Formula; Space group; System; Method; Remark; Result
Cs3SI; Pnma, orthorhombic; (101)-oriented surface; r2SCAN; -; surface energy σ 0.12 J m-2
BiRu2O7; I212121, orthorhombic; -; r2SCAN; -; mean atomic volume 13.2 Å3/atom
BaTaAg; Cmmm; -; r2SCAN; -; mean atomic volume 31.0 Å3/atom
Ac2NiHfSbAsF4; P3m1, trigonal; -; HSE06; -; "calculated direct band gap 1.42 eV; mass density 8.65 g/cm3"
VMn2C; Pnma, orthorhombic; (301)-oriented surface; r2SCAN; -; work function Φ 4.11 eV
MnWO4(SeO3); R-3m, rhombohedral; -; r2SCAN+U+rVV10; -; "maximum local magnetic moment 2.70 μ_B; spontaneous magnetization 0.00 T; energy advantage of parallel spin alignment over the best alternative arrangement -9 meV per magnetic atom"
TmScS3; R3c, rhombohedral; -; HSE06; 4f levels left out; calculated direct band gap 3.17 eV
CsCuTeS3; P213; -; r2SCAN+rVV10; -; mean atomic volume 30.5 Å3/atom
NiTe7O15; P1, triclinic; -; HSE06+D3; -; calculated E_gap 2.26 eV
Hf5Nb7TeS5; P4mm, tetragonal; -; r2SCAN; -; "mass density 9.03 g/cm3; crystal binding energy relative to isolated atoms 6.17 eV/atom; electronic density of states at the Fermi level N(EF) 0.424 per eV per atom"
MnCo2As; Fm-3m, cubic; (100)-oriented surface; r2SCAN; -; surface energy σ 1.25 J m-2
SrAg2F8; P4/mcc, tetragonal; -; r2SCAN; -; magnetic moment 0.00 μB/atom
Ca2TiF6; P-3m1, trigonal; -; r2SCAN; -; formation energy per atom -3.89 eV/atom
Sr2Zn2SiN4; I-42m, tetragonal; -; r2SCAN; -; mean atomic volume 16.2 Å3/atom
Ca6Mg3Al; P21/m, monoclinic; (31-1)-oriented surface; r2SCAN; -; surface energy σ 0.63 J m-2
Rb2LuIrO6; Fm-3m; -; r2SCAN; -; mean atomic volume 14.0 Å3/atom
BNO4; P21/c; (010) surface; r2SCAN+rVV10; perhaps lowered by a distortion; surface energy σ 0.19 J m-2
CoScZrO5; P21/c; -; r2SCAN+U; -; mean atomic volume 10.8 Å3/atom
BaAl2Ge; Cmcm, orthorhombic; -; r2SCAN; -; "mass density 4.37 g/cm3; signed distance to the hull of all other phases (positive above) 51 meV/atom; crystal binding energy relative to isolated atoms 3.68 eV/atom; electronic density of states at the Fermi level N(EF) 0.30 per eV per atom"
Mg2V2Rh5Al; R-3m; -; r2SCAN; the magnetic order is undecided; magnetic moment 0.00 μB/atom
GeV2O7; P21/c; -; r2SCAN+rVV10; -; mean atomic volume 14.6 Å3/atom
CdZnTe2; P-4m2; -; GW (G₀W₀@HSE06); -; calculated E_gap 2.23 eV
LaGa2P3; Pmc21, orthorhombic; -; r2SCAN+rVV10; -; mean atomic volume 22.3 Å3/atom
Sr2AlGeRu2O10; P2/c, monoclinic; element: Ru; PBEsol+U+V (U and V by linear response); -; maximum local magnetic moment (PBEsol+U+V) 1.38 μ_B